| crystal | system | method | remark | result |
|---|---|---|---|---|
| antipolar Pbca HfO2 (100) slab in vacuum (6 cation layers) | Miller indices referred to a 10.0 × 5.2 × 5.0 Å cell, under +3% biaxial strain, clean surfaces | r2SCAN+rVV10 | not checked against measurements; it may have no barrier to the lower form; only metastable | mean bond length in cation layer 1 (counted from the surface, mean of both faces) 2.076 Å; mean bond length in cation layer 2 (counted from the surface, mean of both faces) 2.152 Å; mean bond length in cation layer 3 (counted from the surface, mean of both faces) 2.158 Å |
| a free-standing (210) film of 3 cation layers cut from antipolar orthorhombic (Pbca) Hf0.5Zr0.5O2 | indexed on a 10.0 × 5.2 × 5.1 Å cell, Hf and Zr in alternate planes, bare | r2SCAN+rVV10 | not checked against measurements; it may have no barrier to the lower form; only metastable | mean bond length in cation layer 1 (counted from the surface, mean of both faces) 2.053 Å; mean bond length in cation layer 2 (counted from the surface, mean of both faces) 2.145 Å |
| free-standing (001) slab of polar orthorhombic (Pca21) ZrO2 with 2 cation layers | polar axis along c, 2 × (O → 2 F) per face per 27 Å² cell, face polarity as cut | r2SCAN+rVV10 | not checked against measurements; the film left that phase as it relaxed, and what it became depends on the search | mean bond length in cation layer 1 (counted from the polarization's positive face) 2.099 Å; mean bond length in cation layer 2 (counted from the polarization's positive face) 2.099 Å |